[r2SCAN, harmonic] CsCuS (Cmcm), element: Cu: r2SCAN wavenumber of the lowest Γ-point optical phonon (negative when imaginary) = 32 cm-1, maximum Γ-point phonon frequency ω_max (r²SCAN, no non-analytic term correction) = 417 cm-1, r2SCAN minimum phonon frequency ω_min over cell-doubling modes (< 0 if imaginary) = -17 cm-1, most negative vibrational frequency with the r2SCAN meta-GGA (0 if all frequencies are real) = -17 cm-1, maximum phonon wavenumber at the r2SCAN level = 426 cm-1
[r2SCAN, harmonic] LuAl2Si2 (P-3m1): r2SCAN wavenumber of the lowest Γ-point optical phonon (negative when imaginary) = 151 cm-1, maximum Γ-point phonon frequency ω_max (r²SCAN, no non-analytic term correction) = 390 cm-1, r2SCAN minimum phonon frequency ω_min over cell-doubling modes (< 0 if imaginary) = 63 cm-1, most negative vibrational frequency with the r2SCAN meta-GGA (0 if all frequencies are real) = 0 cm-1, maximum phonon wavenumber at the r2SCAN level = 391 cm-1, avg. phonon freq. (DFT, r2SCAN) = 239 cm-1
[r2SCAN, harmonic] LaAcAl2O6 (Fm-3m): r2SCAN wavenumber of the lowest Γ-point optical phonon (negative when imaginary) = 28 cm-1, maximum Γ-point phonon frequency ω_max (r²SCAN, no non-analytic term correction) = 755 cm-1, r2SCAN minimum phonon frequency ω_min over cell-doubling modes (< 0 if imaginary) = 88 cm-1, most negative vibrational frequency with the r2SCAN meta-GGA (0 if all frequencies are real) = 0 cm-1, maximum phonon wavenumber at the r2SCAN level = 755 cm-1, avg. phonon freq. (DFT, r2SCAN) = 365 cm-1
[r2SCAN, harmonic] Bi2ZnPdO6 (P21/c): r2SCAN wavenumber of the lowest Γ-point optical phonon (negative when imaginary) = 61 cm-1, maximum Γ-point phonon frequency ω_max (r²SCAN, no non-analytic term correction) = 580 cm-1, r2SCAN minimum phonon frequency ω_min over cell-doubling modes (< 0 if imaginary) = 52 cm-1, most negative vibrational frequency with the r2SCAN meta-GGA (0 if all frequencies are real) = 0 cm-1, maximum phonon wavenumber at the r2SCAN level = 611 cm-1, avg. phonon freq. (DFT, r2SCAN) = 292 cm-1